Computed values

half-Heusler GePtTi(110) (space group F4̄3m), 6.3 Å film; r2SCAN; work function 4.35 eV
S₂TiV, (010)-oriented film, about 12 Å thick (on the ordered crystal's own axes); rVV10; work function 3.40 eV
orthorhombic NbW(010) (space group Cmmm), 6.8 Å film; PBEsol; work function 4.98 eV
orthorhombic CoCu₃(110) (space group Pmmm), 6.1 Å film; PBEsol; work function 4.96 eV
BiMnSbTe₄, tin replacing antimony in a sheet, 1 in 4; PBE (remark: doubtful); work function 4.46 eV
hexagonal Sn₂W(0001) (space group P6₂22), 10.0 Å film; PBEsol; work function 4.13 eV
OsO2 (space group P42/mnm), (001) surface, 9.6 Å film; LDA; work function 4.48 eV
rhombohedral InNbSi₂(112̄0) (space group R3m), 5.2 Å film; LDA; work function 4.20 eV
TaNbC2 (space group P4/mmm), (110) surface, 6.6 Å film; PW91; work function 3.55 eV
LiAuCuIn (space group F-43m), (110) surface, 8.8 Å film; PBEsol; work function 3.80 eV
hexagonal HfZr(112̄0) (space group P6̄m2), 9.5 Å film; PBEsol; work function 3.21 eV
cubic MoSi(001) (space group P2₁3), 4.9 Å film; r2SCAN; work function 4.68 eV